Compound & Symmetry & Case & Theory & Remark & Result \\
\hline
AuAl & P2$_{1}$/m, monoclinic & rearranged defect that replaces one Au with N, cell with β = 92° & r²SCAN & not checked against measurements; a lower pair with a displaced host atom isn't counted & defect formation energy relative to the lowest-energy N site at the Au-rich limit where a native defect becomes spontaneous 0.00 eV; defect formation energy relative to the lowest-energy N site at the Al-rich limit where a native defect becomes spontaneous 0.00 eV; formation energy relative to the most stable N site, at the midpoint of the chemical potential range 0.00 eV \\
PtAl2 & Fm-3m & interstitial N, having pushed one Pt off its site & r²SCAN & not checked against measurements; a lower pair with a displaced host atom isn't counted & defect formation energy relative to the lowest-energy N site at the Pt-rich limit where a native defect becomes spontaneous 0.00 eV; defect formation energy relative to the lowest-energy N site at the Al-rich limit where a native defect becomes spontaneous 1.12 eV; formation energy relative to the most stable N site, at the midpoint of the chemical potential range 0.38 eV \\
Al$_{3}$Zr & I4/mmm, tetragonal & N at an interstitial site neighboring a Zr vacancy, D023 structure & GGA-PBEsol & not checked against measurements & defect formation energy relative to the lowest-energy N site at the Al-rich limit where a native defect becomes spontaneous 0.00 eV; defect formation energy relative to the lowest-energy N site at the Zr-rich limit where a native defect becomes spontaneous 2.02 eV; formation energy relative to the most stable N site, at the midpoint of the chemical potential range 0.72 eV \\
Al$_{3}$Li & Pm$\bar{3}$m, cubic & rearranged defect that started as N on the Al site & GGA-PBEsol & not checked against measurements; a host atom left its site as it relaxed; may not be converged with the cell's size & defect formation energy relative to the lowest-energy N site at the Al-rich limit where a native defect becomes spontaneous 0.83 eV; defect formation energy relative to the lowest-energy N site at the Li-rich limit where a native defect becomes spontaneous 0.72 eV; formation energy relative to the most stable N site, at the midpoint of the chemical potential range 0.77 eV \\
LaSi2 & I41/amd & interstitial N next to a vacancy of Si, in a hole beside the vacant site & RPBE & not checked against measurements & defect formation energy relative to the lowest-energy N site at the La-rich limit where a native defect becomes spontaneous 0.00 eV; defect formation energy relative to the lowest-energy N site at the Si-rich limit where a native defect becomes spontaneous 0.75 eV; formation energy relative to the most stable N site, at the midpoint of the chemical potential range 0.07 eV \\
Al$_{5}$Mo & R$\bar{3}$c, rhombohedral & N at an interstitial site neighboring an Al vacancy, vacancy on the 12c Al site, in a hole beside the vacant site & RPBE & not checked against measurements; probably only metastable against splitting into two defects & defect formation energy relative to the lowest-energy N site at the Al-rich limit where a native defect becomes spontaneous 1.35 eV; defect formation energy relative to the lowest-energy N site at the Mo-rich limit where a native defect becomes spontaneous 0.85 eV; formation energy relative to the most stable N site, at the midpoint of the chemical potential range 1.10 eV \\
Pd$_{2}$Al$_{3}$ & P$\bar{3}$m1, trigonal & N at an interstitial site neighboring an Al vacancy, vacancy on the 1a Al site & r²SCAN & not checked against measurements; a lower pair with a displaced host atom isn't counted; only metastable, as the same atoms are lower as a pair & defect formation energy relative to the lowest-energy N site at the Pd-rich limit where a native defect becomes spontaneous 2.06 eV; defect formation energy relative to the lowest-energy N site at the Al-rich limit where a native defect becomes spontaneous 3.46 eV; formation energy relative to the most stable N site, at the midpoint of the chemical potential range 2.58 eV \\
Al$_{3}$Ti & I4/mmm, tetragonal & N at an interstitial site neighboring an Al vacancy, vacancy on the 2b Al site, D022 structure & GGA-PBEsol & not checked against measurements & defect formation energy relative to the lowest-energy N site at the Al-rich limit where a native defect becomes spontaneous 1.75 eV; defect formation energy relative to the lowest-energy N site at the Ti-rich limit where a native defect becomes spontaneous 1.13 eV; formation energy relative to the most stable N site, at the midpoint of the chemical potential range 1.44 eV \\